Simulation summary

With r2SCAN+rVV10, we obtain for tin-119 Mössbauer spectra of trigonal HfSnBr<sub>6</sub> in P-31c a Sn isomer shift relative to CaSnO<sub>3</sub> or SnO<sub>2</sub> of 4.15 mm/s, a QS(Sn) of -0.11 mm/s, a main component V<sub>zz</sub> of the EFG tensor at Sn of 1.27 ×10²¹ V/m² and an asymmetry parameter of the electric field gradient at Sn of 0.00. With DFT-r2SCAN, we obtain for tin-119 Mössbauer spectra of monoclinic ZnSnGe<sub>2</sub>O<sub>6</sub> in C2/c a Sn isomer shift relative to CaSnO<sub>3</sub> or SnO<sub>2</sub> of 3.06 mm/s, a QS(Sn) of 1.91 mm/s, a main component V<sub>zz</sub> of the EFG tensor at Sn of -22.3 ×10²¹ V/m² and an asymmetry parameter of the electric field gradient at Sn of 0.45. With DFT-r2SCAN, we obtain for the 119Sn Mössbauer spectrum of La6CoNiSn2 in I4/mmm a Sn isomer shift relative to CaSnO<sub>3</sub> or SnO<sub>2</sub> of 1.82 mm/s, a QS(Sn) of -0.10 mm/s, a main component V<sub>zz</sub> of the EFG tensor at Sn of 1.23 ×10²¹ V/m² and an asymmetry parameter of the electric field gradient at Sn of 0.00. With r2SCAN+rVV10, we obtain for tin-119 Mössbauer spectra of monoclinic PaSnBr<sub>6</sub> in C2/m a Sn isomer shift relative to CaSnO<sub>3</sub> or SnO<sub>2</sub> of 4.19 mm/s, a QS(Sn) of -0.40 mm/s, a main component V<sub>zz</sub> of the EFG tensor at Sn of 4.61 ×10²¹ V/m² and an asymmetry parameter of the electric field gradient at Sn of 0.48. Calculations on the 119Sn Mössbauer spectrum of MgIn4Sn in P-6m2 with DFT-r2SCAN yield a Sn isomer shift relative to CaSnO<sub>3</sub> or SnO<sub>2</sub> of 2.90 mm/s. Calculations on the 119Sn Mössbauer spectrum of BaAg2SnSe2S2 in C2 with r2SCAN+rVV10 yield a Sn isomer shift relative to CaSnO<sub>3</sub> or SnO<sub>2</sub> of 1.47 mm/s, a QS(Sn) of 0.13 mm/s, a main component V<sub>zz</sub> of the EFG tensor at Sn of -1.35 ×10²¹ V/m² and an asymmetry parameter of the electric field gradient at Sn of 0.89. Calculations on tin-119 Mössbauer spectra of tetragonal Ca<sub>2</sub>Sc<sub>2</sub>Sn<sub>2</sub>O in I4/mmm with DFT-r2SCAN yield a Sn isomer shift relative to CaSnO<sub>3</sub> or SnO<sub>2</sub> of 1.79 mm/s, a QS(Sn) of 0.13 mm/s, a main component V<sub>zz</sub> of the EFG tensor at Sn of -1.61 ×10²¹ V/m² and an asymmetry parameter of the electric field gradient at Sn of 0.00. Calculations on tin-119 Mössbauer spectra of orthorhombic MgAg<sub>4</sub>Sn in Cmmm with DFT-r2SCAN yield a Sn isomer shift relative to CaSnO<sub>3</sub> or SnO<sub>2</sub> of 2.00 mm/s, a QS(Sn) of -0.59 mm/s, a main component V<sub>zz</sub> of the EFG tensor at Sn of 7.14 ×10²¹ V/m² and an asymmetry parameter of the electric field gradient at Sn of 0.02.